First-principles data

* HfAl [P-6m2]: DFT (PBE) near-Fermi-level density of states (DOS, window half-width ≈ 0.2 eV) 1.091 states/eV per atom, average band velocity magnitude at E_F 3.782 10⁵ m/s